Calculated properties

Y on Hf's site next to interstitial H in HfO2 (Pca21) (charge -1, spin 1/2, about C1 symmetry, nucleus: Hf with 7 O at 2.03 to 2.26 Å, 4.35 Å from the atom with the most spin) was studied in r2SCAN on HSE06 geometries (remark: this charge is never the stable one; the electron may be partly the host's own; the isotropic part lacks core polarization), where its A_iso(¹⁷⁷Hf) equals 18.4 MHz and its ¹⁷⁷Hf dipolar HFC A_dip (A∥ = A_iso + 2A_dip) equals 0.86 MHz.